An I atom (bonded to C) of gaseous iodoethane (EtI) (single molecule in vacuum) was studied in r2SCAN+rVV10, where its I–C bond length equals 2.17 angstrom.